Calculated properties

crystal & theory & valence offset (film less substrate) [eV] & conduction offset (film less substrate) [eV] \\
\hline
cubic CuI (100)/tetragonal AuI (001) heterojunction & r2SCAN+rVV10 with HSE06 band edges & 0.884 & 1.34 \\
cubic LiCl (100)/tetragonal CuGaS$_{2}$ (101) heterojunction, fit 2 & r2SCAN+rVV10 with HSE06 band edges & -2.79 & 2.92 \\
cubic CdTe (110)/cubic BAs (110) heterojunction & r2SCAN+rVV10 with HSE06 band edges & -0.778 & -1.24 \\
P3221 SiO2(10-10) on Ima2 Ca2Ga2O5(010) & r2SCAN+rVV10 with HSE06 band edges & -1.73 & 2.13 \\